Simulation summary

* iPrOH adsorbed on Si0.5Ge0.5(100)-(2×1), with one Cl on each dimer atom, molecularly adsorbed at 0.82 per nm²: r2SCAN+rVV10 (remark: not checked against measurements; one random arrangement of the alloy) adsorption energy (negative if bound) -0.32 eV
* RuSi [Pm-3m], W on Si's site: RPBE (remark: not checked against measurements) E_f − E_f,min for W sites, Ru-rich limit bounded by zero native defect formation energy 1.27 eV, E_f − E_f,min for W sites, Si-rich limit bounded by zero native defect formation energy 3.76 eV, formation energy relative to the most stable W site, at the midpoint of the chemical potential range 2.51 eV
* aqueous [Ag(CN)4]³⁻, tetrahedral, singlet, ligand bound by 4 C; ligand, in any protonation state: cyanide: B3LYP-D4/C-PCM with no outer waters zero-point vibrational energy (ZPVE) 68.9 kJ/mol, coordination number of the Ag center 4
* Sc + As system (two neutral atoms in free space), most stable electronic state found, E = 0 for the dissociated atoms: scalar-relativistic PBE0 (remark: not checked against measurements) energy relative to the separated atoms at R = 0.6 Å 676.5 eV, energy relative to the separated atoms at R = 0.7 Å 409.0 eV, energy relative to the separated atoms at R = 0.8 Å 261.6 eV, energy relative to the separated atoms at R = 0.9 Å 170.1 eV, energy relative to the separated atoms at R = 1 Å 110.3 eV, energy relative to the separated atoms at R = 1.1 Å 71.45 eV
* Al + Fe system (two neutral atoms in free space), most stable electronic state found, E = 0 for the dissociated atoms: scalar-relativistic CCSD(T) (remark: not checked against measurements) energy relative to the separated atoms at R = 0.45 Å 927.4 eV, energy relative to the separated atoms at R = 0.5 Å 684.2 eV, energy relative to the separated atoms at R = 0.6 Å 398.7 eV, energy relative to the separated atoms at R = 0.7 Å 247.2 eV, energy relative to the separated atoms at R = 0.8 Å 152.9 eV, energy relative to the separated atoms at R = 0.9 Å 92.59 eV
* bare Mo(110) surface, reaction Ru(EtCp)2 → C14H17Ru* + H* (by C-H scission; Ru(EtCp)2 = bis(ethylcyclopentadienyl)ruthenium) at a full inhibitor layer of aniline (bound by aniline → C6H6N* + ½ H2; 2.6 per nm²), less one molecule per cell,, cell footprint 1.54 nm², gas pressure set to 10 Pa: transition-state theory on r2SCAN+rVV10 (remark: not checked against measurements; with estimated vibrations) k_B T² d ln k/dT for the reaction from the adsorbed state at 250 °C 0.11 eV, log10(ν / s⁻¹) of the reaction out of the adsorbed state at 250 °C 13.1, lg(k/s⁻¹) for the reaction starting from the adsorbed state, 250 °C 12.0, log10 of the back-reaction rate constant in s⁻¹ at 250 °C 2.2, log10 of the fraction of impinging molecules that react at 250 °C 0.0
* Co impurity at the fcc-Cu Σ13(320)[001] STGB, Cu substitutional site, 2.7 Å off the boundary plane, 1 solute/0.69 nm²: r²SCAN (remark: this method missed its lab check) E_seg relative to a substitutional site in bulk Cu (negative if bound) 0.00 eV
* the aqueous reaction H2O2 + SiH(OH)2(SiH3) → H2O + Si(OH)3(SiH3), undissociated molecules at 1 mol/L in pure water, no explicit solvent: ωB97M-V/SMD//B3LYP-D4 (remark: checked against only a few measurements) ΔG of reaction (25 °C) -448.6 kJ/mol, electronic energy of reaction -467.0 kJ/mol
* H-Si(111) surface with each top Si atom singly terminated, etch step (*Si)GeCl3 → *SiCl + GeCl2(g) (GeCl2 leaving), simulation box with 1.15 nm² in-plane area: HSE06-D3(BJ)//r2SCAN+rVV10 (remark: its k-points omit Γ, so the gap may be too wide) slab LUMO energy vs. vacuum after reaction, with any gas-phase product removed -3.65 eV
* interstitial O in amorphous In-Ga-Zn-O with an In:Ga:Zn atomic ratio of 5:1:6, site that forms a peroxide in charge state 0, with one O bonded to Zn at 2.04 Å and In at 2.22 Å and the other to In at 2.36, 2.44 and 2.47 Å, E_F at the CBM, relative to ½O2: HISS (remark: a learned potential made the glass; not checked against measurements, and a related check on crystals missed; one site in one model) energy required to form the defect in charge state 0 0.77 eV
* lone Ru adatom on an Ta-doped Ru(0001) surface (1/4 of top-layer sites substituted): r2SCAN+rVV10 (remark: not checked against measurements; functionals disagree on its spin; the added element's arrangement is assumed) lowest hopping diffusion barrier 0.537 eV
* F on O's site in a stack of orthorhombic Hf0.5Zr0.5O2 between TiN(111) electrodes with 5.6 more O per nm², 3.8 Å from the electrode's outer plane at interface 1, in the orthorhombic Hf0.5Zr0.5O2, at a site bonded to 2 Hf + 1 Zr, 6.3×10¹³ per cm²: LAK (remark: one site in one model; not checked against measurements) defect formation energy at the electrode Fermi level, referenced to F2 and O2 molecules 1.13 eV
* Pca2₁ ZrO2 with 6.25% Sc on cation sites, compensated by vacancies on 1.56% of O sites, (111) film, +1% epitaxial strain, one Zr30Sc2O63 SQS supercell: DFT-LDA (remark: not checked against measurements) mean strain-clamped static permittivity, electronic plus ionic 25.8, film k value (static, out-of-plane, fixed strain) 25.2, average ion-clamped dielectric constant ε_∞ 5.43, static relative permittivity ε_r along the long axis a at constant strain 21.6, static dielectric constant along b at fixed strain 27.3, static dielectric constant along the polar c axis at fixed strain 28.5
* reaction Al(Me-amd)* → Al* + Me-amd* on Al/Rh-terminated RhAl(110), Me-amd: N,N'-dimethylacetamidinate: rev-vdW-DF2 (remark: DFT didn't follow the whole path) r(Al···N) of the scissile bond in the transition structure 2.91 angstrom, abs(ν_imag) at the TS, rigid slab 56 cm^-1, q_ads(TS), net Bader charge 0.07 e, change in forward activation energy on including zero-point energy 0.00 eV
* amorphous MoO3 with 4.1 OH/nm² (model of the native oxide on Mo), tetrakis(ethylmethylamido)hafnium adsorbed, cell footprint 1.46 nm², gas pressure set to 10 Pa: transition-state theory on rev-vdW-DF2//r2SCAN+rVV10 (remark: not checked against measurements; an electron probably moves on adsorption; one patch of a glass that a learned potential made) base-10 logarithm of the equilibrium fractional coverage of the intact adsorbate at 250 °C, without reactions 0.0
* CO adsorbed on bare TiN(100), coverage 0.86 per nm², intact: RPBE (remark: the program warned about an electronic state) shortest interfacial C-Ti bond, adsorbate C to substrate Ti 2.16 angstrom